Simulation summary

r2SCAN+rVV10//rev-vdW-DF2 run on Ru(Me-amd)(CO)2 adsorbed on Ru(10-15) precovered with 23.6 B per nm², 1.69 nm² cell, Me-amd: N,N'-dimethylacetamidinate (remark: the same calculation in rev-vdW-DF2 missed its lab check on clean surfaces; the search may have missed a lower arrangement of the layer; it binds differently on the clean surface) finished: ΔE_ads relative to the clean surface (positive = weaker adsorption) = 0.50 eV
optB86b-vdW on r2SCAN geometries run on NbN in P-6m2, In migration by the vacancy mechanism, on N's site, paired with a vacancy of N (remark: not checked against measurements; activation energies built on it missed their lab check) finished: barrier to migration parallel to the (001) plane = 3.11 eV, Em (3D), upper bound = 4.38 eV, highest transition-state energy among the impurity hops, referenced to the ground-state impurity–vacancy complex = 1.98 eV
r2SCAN on HSE06 geometries run on cubic Y2O3 in Ia-3, Sb on Y's site, charge +1, spin 1/2, on the Y site with 6 O at a mean 2.28 Å, about C3 symmetry, nucleus: Y with 6 O at 2.24 to 2.33 Å, 4.01 Å from the atom with the most spin, mean of 3 alike (remark: this charge is never the stable one; the isotropic part lacks core polarization) finished: A_iso(⁸⁹Y) = -2.29 MHz, Y-89 axial HFCC b (A∥ = a_iso + 2b) = -0.35 MHz
HISS run on a-InGaZnO (In:Ga:Zn = 1:1:4) with one O atom replaced by F, at an O site originally bonded to Ga at 1.82 Å, Zn at 1.90 Å, Zn at 1.94 Å, Fermi level at the conduction band minimum, against ½F2 and ½O2 (remark: a learned potential made the glass; not checked against measurements; one site in one model) finished: energy required to form the defect in charge state +1 = -0.19 eV
r2SCAN on r2SCAN+rVV10 geometries run on (101) face of alpha-cristobalite SiO₂ carrying 4.9 hydroxyls per square nanometre as single silanols, N atom (in CuH3N2; bonded to H, N and Cu) of the adsorbed product of the step O-Cu(hfac)* + N2H4 → O-Cu(NHNH2)* + Hhfac (earlier: Cu(hfac)2 binds at O-H and loses hfac as Hhfac), coverage 0.61 per nm² (remark: the product may have lower forms) finished: net Bader charge of the nitrogen atom in the ground state = -0.59 e, local spin magnetic moment on N in the ground state = 0.41 μ_B
DFT (r2SCAN) run on cubic ruthenium monosilicide in Pm3̄m, palladium-for-silicon substitution (Pd_Si) finished: net Bader charge of palladium = -0.25 e, Pd site moment, m(Pd) = 0 μ_B, trace of the relaxation volume tensor = 3.4 Å^3, nearest Pd–Ru separation = 2.62 Å, nearest Pd–Si separation = 2.88 Å
DFT (r2SCAN) run on wurtzite zinc oxide in P6₃mc, sulfur-copper pair (S_O–Cu_Zn), in its lowest form at each charge (remark: not checked against measurements) finished: relaxation volume at charge +2, Fermi level at the top of the valence band = 21.9 Å^3, charge-state +2 relaxation volume, Fermi level pinned to the conduction band edge = 25.2 Å^3, linear strain dependence of the formation energy under in-plane biaxial tension on (001), defect charge +2, Fermi level pinned at the valence band edge = -162 meV/%, strain sensitivity of the defect formation energy under [100] uniaxial tensile stress, signed minimum over orientations (q = +2, Fermi level at VBM) = -81 meV/%, max. dE_f/dε over orientations (uniaxial stress ∥ [100], tensile ε > 0, q = +2, EF = E_VBM) = 17 meV/%
rev-vdW-DF2 run on the reaction Al(C2H5)3Br* + ZrBr3* → Al(C2H5)2Br* + Zr(C2H5)Br3* on Al-terminated D023-ZrAl3(110) (remark: this method missed its lab check) finished: activation energy relative to the separately adsorbed reactants = 0.34 eV
LAK on r2SCAN geometries run on amorphous indium zinc oxide with an atomic In:Zn ratio of 1:3, In atom (bonded to 5 O; 3.64 Å from the defect) at an O vacancy holding one H (charge -1; as H on metal; the missing O was bonded to 1 In and 3 Zn; nearest metals In at 1.7 Å, Zn at 1.9 Å, Zn at 2.0 Å, Zn at 2.2 Å and Zn at 3.1 Å) (remark: such values missed their lab check, which had only other elements; a learned potential made the glass; it may ionize in a larger cell; metals trap two of the electrons, and in HSE06 such forms are almost never as stable as charge +1) finished: nuclear quadrupole interaction constant C_Q(¹¹⁵In) = 310 MHz
DFT (r2SCAN) run on Y_i in a-Si:H ([H] = 10 at.%), charge +2, mean over cells' lowest sites (remark: this method missed its lab check; a learned potential made the glass; charge or spin leaves the guest in some cells) finished: dNN of Y = 2.62 Å
r2SCAN+rVV10 run on borosilicate glass with an atomic ratio B:Si = 4:15 (modeled as Si₃₀B₈O₇₂), reaction Si-O + HCl → Si-Cl + H-O of one molecule with one Si-O bond, mean over 3 typical bonds (remark: this method missed its lab check on reaction energies; the glass is a bond-switching model) finished: ΔE_rxn (vs. free molecule + empty glass, negative = favourable) = 0.89 eV
DFT (r2SCAN) run on an extra Nb atom in hydrogenated amorphous silicon nitride (SiN:H) with 20% H, charge +4, mean over cells' lowest sites (remark: the glass is a bond-switching model; the guest binds to a flaw of the glass in some cells) finished: Nb Bader charge = 2.15 e, M_tot = 1 μ_B
ωB97M-V/SMD//B3LYP-D4 run on third transition state in the aqueous cleavage of the Si-H bond of Si-H at a corner of a ten-atom cage cut from silicon and capped with H, as on a (111) face (a cluster model of silicon) by OH⁻ with N(CH3)4⁺, 3 further explicit waters, etchant at 1 mol/L, its parts already together, associative path; at this point: H transfer finished: IAO charge on the central Si atom = 0.56 e, IAO charge on the leaving H = -0.44 e
PBEsol on rescaled r2SCAN geometries run on trigonal Pt₂Al₃ in P3̄m1, free-standing 0.75 nm diameter [10-10] nanowire, 20 atoms per repeat, as Al12Pt8, 300 K, current along the wire (remark: not checked against measurements; partly reconstructed from the ideal cut; a lower structure may have been missed) finished: ballistic conductance for a Fermi level shift of -0.2 eV = 1.86 G₀, ballistic conductance for a Fermi level shift of -0.1 eV = 1.91 G₀, ballistic conductance for a Fermi level shift of +0.1 eV = 1.61 G₀, ballistic conductance for a Fermi level shift of +0.2 eV = 1.64 G₀
harmonic transition-state theory on optB88-vdW//rev-vdW-DF2 run on CH₃CHCH₂N(CH₃)CH₃* → CH₃CHCHN(CH₃)CH₃* + H* on the Al-terminated Ni₂Al₃(101̄1) surface (remark: the same calculation in rev-vdW-DF2 missed its lab check on barriers) finished: lg(k_fwd/s⁻¹) at 200 °C = 1.5, lg(k_fwd/s⁻¹) at 300 °C = 3.8, lg(k_fwd/s⁻¹) at 400 °C = 5.5, log₁₀(k_−1/s⁻¹), reverse step, per site with θ = 1 for each reacting adsorbate, T = 300 °C = 1.2
PBEsol on r2SCAN geometries run on cubic boron nitride in F4̄3m, recoiling B atom, bonded to 4 N, 184-atom cell at 0 K, kicked along [0.34 0.92 -1], 49° from pointing at a bonded neighbour, on a line that passes 0.6 Å from the B atom 2.5 Å ahead, one trajectory after a recoil of 74 eV (remark: not checked against measurements) finished: stored defect energy after relaxation = 14.04 eV
r2SCAN+rVV10 run on bare Al(111), surface Al atom (bonded to 6 Al, and to F of the adsorbate; 0.4 Å above the adsorbate-free surface's top heavy atom; one of 2 alike) beside reacted MoF6 (split into F4Mo (on Al) and 2 × F (on Al)), coverage 0.91 per nm² (remark: other products may be lower) finished: min. Al-Al bond distance = 2.83 Å, max. Al-Al bond distance = 2.92 Å, r(Al_surf–F_ads) = 1.82 Å
r2SCAN+rVV10 run on W(110), with half a layer of O in threefold hollows (2×1), surface W atom (bonded to 2 O and 10 W, and to C of the adsorbate; 1.1 Å below the adsorbate-free surface's top heavy atom) beside the adsorbed product of the step AlMe3 → AlMe2* + Me*, coverage 0.88 per nm² (remark: the product may have lower forms) finished: shortest W–O bond = 2.06 Å, length of the longest tungsten–oxygen bond = 2.11 Å, min. W-W bond distance = 2.64 Å, max. W-W bond distance = 3.17 Å, r(W_surf–C_ads) = 2.48 Å
HSE06 on r2SCAN+rVV10 geometries run on a free-standing (011) film of 8 cation layers cut from monoclinic (P21/c) Hf0.5Zr0.5O2, Hf and Zr in alternate planes, with 1 × (3 O replaced by 2 N) on each face per 38 Å² cell (remark: not checked against measurements) finished: surface energy (mean of both faces, relative to the crystal and free NH3 and H2O at 0 K) = 3.41 J/m^2, relative energy ΔE with the bulk m-phase (P21/c) and isolated NH₃ and H₂O at 0 K as reference states = 1000.4 meV per cation, reaction energy per 3 O replaced by 2 N in the bare film, consuming NH₃ and releasing H₂O (negative if favorable) = 4.379 eV, magnitude of the vacuum-level offset between the two faces = 0.04 eV, IP − IP_bare (each from the bulk valence band edge and averaged over both faces) = -1.07 eV
r2SCAN+rVV10 run on Mg/Zr co-substituted AlN in the layered hexagonal phase, kept flat, with cation-site fractions of 8.33% and 8.33%, respectively, clamped to the wurtzite phase's (0001) plane at 0% biaxial strain, one quasi-random Al40Mg4Zr4N48 cell (remark: not checked against measurements) finished: a-axis lattice constant = 3.174 Å, c-axis lattice parameter = 4.491 Å
transition-state theory on rev-vdW-DF2//r2SCAN+rVV10 run on otherwise clean Ge(111)-2x2 adatom structure, reaction Cl* + H* → HCl(g) (recombinative desorption) at an adatom and the nearest rest atom (Ge-Cl and Sn-H), 1.66 nm² cell (remark: r2SCAN+rVV10 missed its lab check on barriers) finished: log k (base 10, s⁻¹), 300 °C = 6.5, log k (base 10, s⁻¹), 400 °C = 7.5, log k (base 10, s⁻¹), 500 °C = 8.2
DFT (r2SCAN) run on interfacial Mg at coincident Ru(0001)/TaN(0001) (WC type, N-terminated), most stable site, one solute atom per 1.01 nm², matched at 16:13 surface cells, rotated by 13.9°, TaN strained by 2.2% and 2.2% (remark: an idealized interface, with no sites tried inside the TaN) finished: d_min(Mg-N) at the Mg solute = 2.09 Å, d_min(Mg-Ru) at the Mg solute = 2.68 Å, Mg solute charge from Bader analysis = 1.67 e, volume of the Voronoi polyhedron around the Mg solute = 12.8 Å^3
DFT (r2SCAN) run on Mg atom inserted into amorphous Ni₆₀Nb₄₀, relaxed from the largest voids, mean over sites (remark: this method missed its lab check; a learned potential made the glass; other atoms move most in some hops; single hops understate the barrier to diffusion) finished: activation energy of the lowest-barrier elementary jump = 1.59 eV
DFT (r2SCAN) run on crystalline InAlP₂ (P-4m2) with 6.8×10²⁰ cm⁻³ of Mg impurities at 6.25% Al-site occupancy, ordered alloy, periodic array of neutral dopants, at the undoped r2SCAN lattice, no spin-orbit coupling (remark: not checked against measurements) finished: Fermi velocity relative to that of the undoped band, corrected for supercell zone folding = 0.97, spectral weight retained by the unfolded band at EF = 93 %, magnesium admixture in the band at the Fermi energy = 0.4 %, host band weight on the substitution site before doping (at the Fermi surface) = 0.3 %
r2SCAN+rVV10 on rev-vdW-DF2 geometries run on bare Pt(111), ordered monolayer of the phosphonic acid C11H25O3P (R-PO(OH)2 → RPO3H* + ½ H2, R = undecyl), 4.28 molecules per nm², 2 per cell (remark: this kind of calculation missed its lab check; such changes were mostly too negative) finished: change in work function after coating (Δφ) = -1.84 eV
HSE06-D3(BJ)//r2SCAN+rVV10 run on Si(110), with one H on each top Si atom, reaction Si-H* + AlMe3 → Si-AlMe2* + CH4 (ligand exchange on a hydrogen-ended surface), 1.25 nm² cell (remark: not checked against measurements) finished: Ea (from the adsorbed state) = 1.12 eV, ΔETS (vs. separated reactants) = 0.57 eV, reverse barrier from the adsorbed products = 1.53 eV, overall kinetic barrier (largest E_later − E_earlier over all pairs of states, counting desorption) = 1.12 eV
hybrid DFT (HSE06) run on wurtzite gallium nitride, beryllium-arsenic pair (Be_Ga–As_N), charge 0, spin 1/2, about Cs symmetry, nucleus: Ga with 3 N at 1.92 to 1.94 Å and 1 As at 2.30 Å, 2.3 Å from the atom with the most spin, mean of 2 alike (remark: the isotropic part lacks core polarization) finished: ⁶⁹Ga principal hyperfine coupling constant (smallest in magnitude) = -21.8 MHz, ⁶⁹Ga principal hyperfine coupling constant (second largest in magnitude) = -38.0 MHz, largest-magnitude principal value of the ⁶⁹Ga hyperfine tensor = -39.1 MHz
G0W0@ωB97X-D3(BJ)//ωB97X-D3(BJ) run on gaseous MoCl3I, name: trichloroiodomolybdenum (remark: not checked against measurements) finished: IE of occupied level 7, numbered from the top with degenerate levels merged = 12.7 eV, IE of occupied level 8, numbered from the top with degenerate levels merged = 13.0 eV, IE of occupied level 9, numbered from the top with degenerate levels merged = 13.8 eV, IE of occupied level 10, numbered from the top with degenerate levels merged = 14.0 eV, IE of occupied level 11, numbered from the top with degenerate levels merged = 21.4 eV, IE of occupied level 12, numbered from the top with degenerate levels merged = 25.1 eV
DFT (LDA) run on HfSe₂-supported SnSSe layer (Se-Sn-S upward) in AbC BaC registry, sites lettered from the bottom, anions in capitals, strained to a common lattice (remark: not checked against measurements) finished: stacking energy with respect to AbC AcB = 22.71 meV per unit cell, interlayer distance between facing atomic planes = 3.005 Å, dipole potential step (upper vacuum relative to lower vacuum) = -370.8 mV, ω_shear (rigid layers) = 11.2 cm^-1, layer-breathing mode (LBM) frequency for rigid layers = 29.6 cm^-1
r2SCAN on r2SCAN+rVV10 geometries run on freestanding HfO₂ membrane with (001) faces and 6 cation layers, derived from the monoclinic P21/c polymorph, 2×1 cell, bare, doped with 1 Ti for Hf per 53 Å² cell, dopants in the outermost cation layer (remark: not checked against measurements; includes a lasting rearrangement of the host) finished: dopant formation energy with rutile TiO₂ as source and monoclinic HfO₂ as sink = -0.590 eV per Ti, dopant-induced shift in the vacuum-level step ΔE_vac (dopant side minus far side) = 0.37 eV
r2SCAN+rVV10 run on isolated Pd adatom at a close-packed step edge of Cu(100) (remark: this method missed its lab check on metal adatoms) finished: atomic adsorption energy at the ascending step edge, relative to the free atom (negative if bound) = -4.473 eV
PBEsol on HSE06 geometries run on monoclinic gallium oxide, calcium-aluminum pair (Ca_Ga–Al_Ga), charge 0, spin 1/2, on the Ga site with 6 O at a mean 2.00 Å and the Ga site with 6 O at a mean 2.00 Å, about C1 symmetry, nucleus: O with 1 Ga at 1.92 Å, 1 Al at 1.96 Å and 1 Ca at 2.32 Å, with the most spin finished: ¹⁷O A_iso = -21.7 MHz, anisotropic ¹⁷O hyperfine coupling constant b (A∥ = a + 2b) = -75.3 MHz, ¹⁷O quadrupole coupling constant = -6.95 MHz, spin density integrated over the atom's Voronoi cell = 0.511 electrons